r²SCAN run on Mg3Ag7Ga2 in I4/mmm, No. 139 finished: width of hyperbolic range = 0.00 eV, mean interband ε2 from 800 to 2500 nm = 28
HSE06 run on Ni3MnSe4 in P-43m, No. 215 finished: computed band gap = 0.00 eV
r²SCAN+rVV10 run on BaLaCuS3 in Pnma, No. 62 finished: band centre from the valence band top (filled shells, Cu 3d) = -1.79 eV, electrons per atom (filled shells, S 3p) = 5.0, band centre from the valence band top (filled shells, S 3p) = -2.73 eV
HSE06 run on K3Fe2Se4 in Pnma finished: computed least direct gap = 2.46 eV
r²SCAN run on PdGa2Al in Cmcm, No. 63 finished: absorption of a small sphere in water (400 to 700 nm) = 8.9 μm²/μm³, absorption of a small sphere in water (700 to 1350 nm) = 3.6 μm²/μm³
r²SCAN+rVV10 run on La4GeSeS2 in P2/m, No. 10 finished: mean Bader charge (La) = 1.59 e, mean Bader charge (Ge) = -1.88 e, mean Bader charge (Se) = -1.45 e, mean Bader charge (S) = -1.51 e
r²SCAN+rVV10 run on NaNbO(SeO3)2 in Cmc2_1, No. 36 finished: mean Bader charge (Na) = 0.90 e, mean Bader charge (Nb) = 2.90 e, mean Bader charge (Se) = 2.14 e, mean Bader charge (O) = -1.16 e
r²SCAN+rVV10 run on Cs3Pu2Cl8 in P-1, No. 2 finished: net magnetic moment = 0.85 μB/atom
r²SCAN run on HfMnRhPt in I-4m2, No. 119 (remark: elastically unstable) finished: elastic constant (C11) = 310 GPa, elastic constant (C12) = 120 GPa, elastic constant (C13) = 135 GPa, elastic constant (C33) = 279 GPa, elastic constant (C44) = 75.6 GPa, elastic constant (C66) = -9.3 GPa
r²SCAN+U run on NiFe(PO4)2 in R3, No. 146 finished: electrons per atom (filled shells, Ni 3d) = 8.1, band centre from the valence band top (filled shells, Ni 3d) = -2.57 eV, electrons per atom (filled shells, Fe 3d) = 5.6, band centre from the valence band top (filled shells, Fe 3d) = -5.68 eV, electrons per atom (filled shells, P 3p) = 1.0, band centre from the valence band top (filled shells, P 3p) = -5.10 eV
r²SCAN run on Mn2C in Pbcn finished: log moment slope with log volume = 1.09, hydrostatic bulk modulus = 156 GPa
r²SCAN+U run on Mn2ZrF8 in I-4, No. 82 finished: computed least direct gap = 4.66 eV
r²SCAN run on Sr3Pd3Ga2 in Cmcm, No. 63 finished: formation energy = -0.67 eV/atom
r²SCAN run on RuO2 in Pbcn, No. 60 finished: Neel temperature = 356 K, mean field temperature = 471 K, Curie Weiss temperature = -302 K, magnon bandwidth = 235 meV, fastest magnon speed = 66 km/s, slowest magnon speed = 43 km/s
r²SCAN run on YbPd2As2 in I4/mmm, No. 139 finished: formation energy = -0.82 eV/atom
r²SCAN+U run on Mg2MnO3 in P-3m1, No. 164 finished: formation energy = -2.67 eV/atom